Simulation summary

At the TASK level, an O vacancy near the interface of monoclinic HfO2(001) on amorphous SiO2 (0.2 Å into the monoclinic HfO2 from interface 1, at a site bonded to 2 Hf + 1 Si) (remark: one site in one model; shallow levels aren't counted; the defect moves or rebonds away from this site) shows a stable charge q for EF at the VBM of monoclinic HfO2 of 2 e and a stable charge with the Fermi level at the CBM of monoclinic HfO2 of -1 e.